DFT results

- amorphous In-Ga-Zn oxide (In:Ga:Zn = 3:1:2), Ga atom (bonded to 5 O; 3.18 Å from the defect) at an O vacancy holding two H (charge +2; as one H on metal and a hydroxyl; the missing O was bonded to 2 In and 1 Ga; nearest metals In at 2.1 Å, In at 2.4 Å, Ga at 2.4 Å, Ga at 3.2 Å and Zn at 3.5 Å): LAK on r²SCAN geometries (remark: such values missed their lab check; a learned potential made the glass) ⁷¹Ga NMR quadrupolar coupling parameter C_Q -19.4 MHz
- OH-terminated amorphous SiO$_{2}$ (4.1 OH nm⁻²), reaction [C6H4N3]* + Ru(EtCp)2 → EtCp* + [C6H4N3]Ru(EtCp) (Ru(EtCp)2 = bis(ethylcyclopentadienyl)ruthenium) at a full inhibitor layer of benzotriazole (bound by benzotriazole + OH* → C6H4N3* + H2O; 2.1 per nm²), less one molecule per cell,, in-plane cell area 1.45 nm²: r²SCAN+rVV10 (remark: not checked against measurements; from a constrained structure, not a true saddle; one patch of a glass that a learned potential made; the reference layer relaxed to a lower form; the slab has a lower form) TS energy relative to separated reactants 1.74 eV, ΔE‡ (from the adsorbed state) 2.62 eV